GeMg8Pt2 in No. 12 was studied in DFT-r2SCAN, where its V_zz(Pt) equals -2.40 ×10²¹ V/m² and its asymmetry parameter η of the Pt EFG tensor equals 0.93.
Within DFT-r2SCAN, Ti2AuZn in Pmmm is found to have a V_zz(Au) of -17.0 ×10²¹ V/m² and an asymmetry parameter η of the Au EFG tensor of 0.37.
Within DFT-r2SCAN, FePd2Pt in P21/m is found to have a V_zz(Pt) of 4.14 ×10²¹ V/m² and an asymmetry parameter η of the Pt EFG tensor of 0.82.
Within DFT-r2SCAN, Ge2IrKPt in No. 119 is found to have a V_zz(Ir) of 12.8 ×10²¹ V/m² and an asymmetry parameter η of the Ir EFG tensor of 0.00.
AlPt6Zn8 in No. 148 was studied in DFT-r2SCAN, where its V_zz(Pt) equals 4.42 ×10²¹ V/m² and its asymmetry parameter η of the Pt EFG tensor equals 0.43.
Within DFT-r2SCAN, AlFe2Hf2Ir2Zn in No. 115 is found to have a V_zz(Ir) of 3.25 ×10²¹ V/m², an asymmetry parameter η of the Ir EFG tensor of 0.38, an Ir NQCC (absolute value) of 64.1 MHz and an Ir NQR frequency ν_NQR (highest line) of 32.8 MHz.
Within r2SCAN+rVV10, BaCaGaNi in No. 160 is found to have a V_zz(Ga) of 8.08 ×10²¹ V/m², an asymmetry parameter η of the Ga EFG tensor of 0.29, a Ga NQCC (absolute value) of 33.4 MHz and a Ga NQR frequency ν_NQR (highest line) of 16.9 MHz.
HgI6K2Zr in No. 146 was studied in r2SCAN+rVV10, where its V_zz(Hg) equals 5.72 ×10²¹ V/m², its asymmetry parameter η of the Hg EFG tensor equals 0.00, its Hg NQCC (absolute value) equals 53.5 MHz and its Hg NQR frequency ν_NQR (highest line) equals 26.8 MHz.
CuIrRh3 in No. 2 was studied in DFT-r2SCAN, where its V_zz(Ir) equals 6.81 ×10²¹ V/m², its asymmetry parameter η of the Ir EFG tensor equals 0.32, its Ir NQCC (absolute value) equals 134 MHz and its Ir NQR frequency ν_NQR (highest line) equals 68.3 MHz.
LaPdPt2 in No. 123 was studied in DFT-r2SCAN, where its V_zz(Pt) equals -19.3 ×10²¹ V/m² and its asymmetry parameter η of the Pt EFG tensor equals 0.21.
Within r2SCAN+rVV10, AuGa2NiTe4 in No. 82 is found to have a V_zz(Au) of 0.93 ×10²¹ V/m² and an asymmetry parameter η of the Au EFG tensor of 0.52.
Within r2SCAN+rVV10, Br8NOs2 in No. 12 is found to have a V_zz(Os) of -11.2 ×10²¹ V/m², an asymmetry parameter η of the Os EFG tensor of 0.51, an Os NQCC (absolute value) of 233 MHz and an Os NQR frequency ν_NQR (highest line) of 122 MHz.
Au2La7Pt2 in No. 44 was studied in DFT-r2SCAN, where its V_zz(Au) equals -20.9 ×10²¹ V/m², its asymmetry parameter η of the Au EFG tensor equals 0.35, its Au NQCC (absolute value) equals 277 MHz and its Au NQR frequency ν_NQR (highest line) equals 141 MHz.
Cl6IrSr in No. 15 was studied in r2SCAN+rVV10, where its V_zz(Ir) equals -17.6 ×10²¹ V/m² and its asymmetry parameter η of the Ir EFG tensor equals 0.18.
Pt3Au in R-3m was studied in DFT-r2SCAN, where its V_zz(Au) equals -1.29 ×10²¹ V/m², its asymmetry parameter η of the Au EFG tensor equals 0.00, its Au NQCC (absolute value) equals 17.1 MHz and its Au NQR frequency ν_NQR (highest line) equals 8.55 MHz.
In3Ir2La3 in No. 189 was studied in DFT-r2SCAN, where its V_zz(Ir) equals 28.2 ×10²¹ V/m² and its asymmetry parameter η of the Ir EFG tensor equals 0.00.